DFT results

formula, case, method, remark, result
(101)-oriented alpha-cristobalite SiO2 with 4.9 Q3 Si-OH surface sites per nm², "band of the torsion of NH2 bonded to Mo (one mode per cell) at the reacting site after the step O-MoCl4* + NH3 → O-MoCl3(NH2)* + HCl (earlier: MoCl5 binds at O-H and loses Cl as HCl), A_cell = 1.6 nm²", r2SCAN+rVV10, such values missed their lab check in r2SCAN+rVV10; the product may have lower forms, ω_harm 511 cm^-1; harmonic vibrational frequency upon H-to-D isotopic substitution 363 cm^-1
otherwise H-covered Si(110), "band of the Si-H stretch of SiH bonded to three Si (one mode per cell) at the reacting site after the step SiH2Cl2(g) → SiHCl2* + H* (at two bonded surface atoms (bare Ge and bare Ge)), 1.3 nm² cell", DFT-PBEsol, the product may have lower forms, ω_harm 2099 cm^-1
"NH2/NH-terminated β-Si3N4(0001) (6.0 NH2 nm⁻², 6.0 NH nm⁻²)", "band of the bend of NH bonded to two Si (mixed with the antisymmetric Si-N stretch of NH bonded to two Si; the higher in wavenumber of 2 such; 9 modes per cell), A_cell = 1.5 nm²", r2SCAN+rVV10, such values missed their lab check in r2SCAN+rVV10, intensity-weighted band center in the harmonic approximation 1212 cm^-1; harmonic vibrational frequency upon H-to-D isotopic substitution 1043 cm^-1
4H-CSi, "nitrogen-nitrogen pair (N_i–N_i), 4H polytype, charge -2, Cs symmetry, local vibrational mode: the 3rd highest of 6 found about its light atoms, shared by the defect's N and N", HSE06 at r2SCAN's lattice, further local modes may be missing, harmonic vibrational wavenumber 1061 cm^-1